Task: estimate the PBE+U result for monoclinic K2NaV3O9 in Pm, #6.
Answer: V/N 14.7 Å³/atom

Q: What does DFT (PBE) give for NiAs-type BaO (-0.5% biaxial strain in the (0001) plane) (remark: doubtful)?
A: The ε(0) is 29.6.
Measurements on unstrained BaO (cubic) find a static permittivity of 34 (at 1 MHz).

Q: What does DFT (PBE) give for LaLu2ScO6 in P3m1?
A: The V/N is 13.3 Å³/atom.

Q: What does DFT (PBEsol) give for cubic Cs2NaAlCl6 in Fm-3m, #225 (-3% biaxial strain in the (001) plane, other dimensions held)?
A: The half-trace of the in-plane stress tensor (compression negative) is -2.154 GPa.

Task: estimate the GLLB-SC result for rhombohedral Mg2TiGeO6 in R3, #146 (remark: doubtful).
Answer: electron effective mass 2.03 m_0

Task: estimate the DFT (PBEsol) result for orthorhombic ordered Cd0.8Hg0.2Se0.4Te0.6 in Imm2, #44.
Answer: unit cell dimension a 4.503 Å, lattice constant b 4.504 Å, lattice constant c 31.35 Å, D_calc 6.219 g/cm3, average nearest-neighbor distance 2.731 Å and shortest center-to-vertex distance in the Hg coordination polyhedron 2.804 Å

Q: What does PET-OMat-S (machine-learned potential) give for orthorhombic CsB2C6 in Amm2, #38 (+1.6% uniaxial strain along [010], other dimensions held)?
A: The strain energy Es is 4.730 meV per atom and the uniaxial stress (tension positive) is 5.946 GPa.

Task: estimate the PET-OMat-S (machine-learned potential) result for trigonal ordered Cd0.5Zn0.5O in P3m1, #156 (+0.75% biaxial strain in the (0001) plane).
Answer: V/N 14.8 Å³/atom

Q: What does PET-OMat-S (machine-learned potential) give for hexagonal TaRuN2 in P-6m2, #187 (remark: without LO-TO splitting)?
A: The highest optical phonon frequency at Γ is 577 1/cm.

Task: estimate the r2SCAN meta-GGA result for cubic BaTiO3 (+2% uniaxial strain along [111], other dimensions held) (remark: doubtful).
Answer: reciprocal of the direction-averaged inverse hole effective mass 1.173 m_0

Q: What does DFT (PBEsol) give for AgAuS in Cmcm (+1.5% biaxial strain in the (001) plane)?
A: The distance from silver to the furthest atom in its first coordination sphere is 2.410 Å.

Task: estimate the DFT-LDA result for tetragonal Ba2CdTeS6 in I4/m, #87 (at 4.5 GPa).
Answer: V/N 23.7 Å³/atom